Simulation summary

Task: estimate the PET-MAD-S 1.6 (machine-learned potential) result for ScAlN2 (R3m) (+3% uniaxial strain along [0001]).
Answer: mean lattice thermal conductivity at 300 K 75.76 W/(m K), lattice thermal conductivity across the c axis at 300 K 89.10 W/(m K), lattice thermal conductivity along the c axis at 300 K 49.09 W/(m K) and mean lattice thermal conductivity at 300 K with a single isotope of each element 75.81 W/(m K)

Q: What does HSE06 give for tellurium dioxide (Fdd2) (at 10 GPa)?
A: The change in volume is -17.62 %.

Q: What does r²SCAN give for KSrRhH6 (F-43m)?
A: The lattice constant a is 7.732 Å, the density is 3.387 g/cm³, the mean distance to the nearest neighbour is 1.903 Å, the shortest distance from K to its first shell of neighbours is 2.747 Å and the longest distance from K to its first shell of neighbours is 2.747 Å.

Task: estimate the MS-PBEl result for Hf2ZrGa3Al6 (Fmmm).
Answer: density of states within about 0.4 eV of the Fermi level 0.311 states/eV per atom and energy of mixing from HfGaAl2 and ZrGaAl2 in the I4/mmm structure -0.49 meV/atom

Task: estimate the optPBE-vdW result for RaSrSTe (R3m).
Answer: hole mass (harmonic mean over directions) 0.499 m_e

Task: estimate the PBEsol result for Ba2TeCl2 (P-3m1).
Answer: bulk modulus 33 GPa

Q: What does HSEsol give for CaEuPdPtGe6 (Amm2)?
A: The theoretical band gap is 0.0 eV.

Task: estimate the PBEsol result for K4Na2Li2TeSe3 (Fmm2).
Answer: transverse speed of sound in a polycrystal 2.031 km/s and elastic Debye temperature 222.4 K

Task: estimate the r²SCAN result for CsRb2P (Fm-3m).
Answer: mean electron mass 0.19 m_e

Task: estimate the r²SCAN+rVV10 result for HfTi4S10 (C2/m) (+1.6% biaxial strain in the (001) plane).
Answer: lattice constant a 21.66 Å, lattice constant b 3.519 Å, lattice constant c 8.227 Å, density 3.751 g/cm³, mean distance to the nearest neighbour 2.426 Å and shortest distance from S to its first shell of neighbours 2.398 Å

Task: estimate the PBEsol result for SrCaNCl (P-6m2).
Answer: shear modulus (Hill average) 34.49 GPa, Young's modulus (Hill average) 86.35 GPa, energy relative to the P63mc structure 0.28 meV/atom, Poisson's ratio (Hill average) 0.252 and longitudinal speed of sound in a polycrystal 5.369 km/s

Task: estimate the r²SCAN result for NaAg4Cl5 (I4/mmm) (+1.5% uniaxial strain along [001], other dimensions held).
Answer: theoretical band gap 1.7 eV

Q: What does v2-sregTM give for cubic niobium-tin (-2% uniaxial strain along [111])?
A: The density of states within about 0.2 eV of the Fermi level is 1.346 states/eV per atom.

Q: What does DD-PBE0 give for LiZrIrSi (F-43m)?
A: The theoretical band gap is 1.8 eV.

Task: estimate the HSE06 result for Mo2P3 (P-6m2) (+1.5% biaxial strain in the (0001) plane).
Answer: volume 16 Å³/atom

Q: What does PBEsol give for SrPd5 (P6/mmm)?
A: The lattice constant a is 5.362 Å, the lattice constant c is 4.354 Å, the density is 9.494 g/cm³ and the mean distance to the nearest neighbour is 2.742 Å.
In experiments on it, a = 5.411, c = 4.416 Å (Cu5Ca type, X-ray diffraction) and the density is 9.266 g/cm³ (Cu5Ca type).

Q: What does r²SCAN give for Al4GaNPAs3 (Cm)?
A: The energy of formation is -0.6 eV/atom.

Task: estimate the PET-MAD-S 1.6 (machine-learned potential) result for Rb2H2S (C2/c).
Answer: bulk modulus 17 GPa

Task: estimate the DD-RSH-CAM result for PbB2HfSe6 (R-3).
Answer: theoretical band gap 1.9 eV

Task: estimate the MACE-MPA-0 (machine-learned potential) result for K2CaTa2O7 (I4/mmm).
Answer: volume 15 Å³/atom

Task: estimate the MACE-MPA-0 (machine-learned potential) result for ScAlCO (R-3m) (remark: without LO-TO splitting).
Answer: top optical phonon 641 cm-1

Q: What does r²SCAN give for manganese aluminum (Pm-3m) (-1% biaxial strain in the (111) plane)?
A: The net moment is 1.6 μB/atom.

Q: What does LDA give for D022 vanadium trialuminide (I4/mmm) (+0.5% biaxial strain in the (110) plane)?
A: The volume is 14 Å³/atom.

Task: estimate the LDA result for HZO (P-4m2) (1 + 1 superlattice).
Answer: mean electronic relative permittivity 5.391, long-wavelength refractive index (mean over directions) 2.322 and birefringence (extraordinary less ordinary index) -0.101